| compound | system | theory | remark | result |
|---|---|---|---|---|
| detachment of the CH2CH2CHCHCH2CHCHCH ring from Rh(cyclo[CH2CH2CHCHCH2CHCHCH])* on Rh(100), with both the ring and Rh remaining adsorbed | - | RPBE//rev-vdW-DF2 | DFT didn't follow the whole path | ETS − EIS, with the adsorbed reactant as initial state 1.27 eV |
| the reaction N2O* → NO* + N* on Mo(110) precovered with 2.3 (EtCp) per nm² | 1.75 nm² cell | rev-vdW-DF2 | this method missed its lab check on clean surfaces' barriers; an adsorbed state may be short-lived; it may split as it lands | ETS − EIS, with the adsorbed reactant as initial state 0.55 eV |
| the reaction Ir(CH2CHCHCH2)(Cp)* → Ir(CH2CHCHCH2)* + (Cp)* on Ir(111) precovered with 5.6 NH per nm² | 1.61 nm² cell | RPBE//rev-vdW-DF2 | the layer rearranges into a lower form than its reference; the layer has a lower arrangement that the search missed; counts from the reactant's rearranged layer; the top may be too high, as its layer is in a higher form than the reactant's; the search may have missed a lower arrangement of the layer; DFT didn't follow the whole path; the reactant is unbound in this method, so this means little | ETS − EIS, with the adsorbed reactant as initial state 3.09 eV |
| reaction Ru(hfac)2(CO)2* → Ru(hfac)2(CO)* + CO* on Ru(0001) precovered with 3.8 NH per nm² | 1.59 nm² cell, hfac: hexafluoroacetylacetonate | optB88-vdW//rev-vdW-DF2 | the same calculation in rev-vdW-DF2 missed its lab check on clean surfaces' barriers | ETS − EIS, with the adsorbed reactant as initial state 0.01 eV; transition-state destabilization relative to the clean surface, both energies referenced to the gas (positive = less stable) 0.20 eV |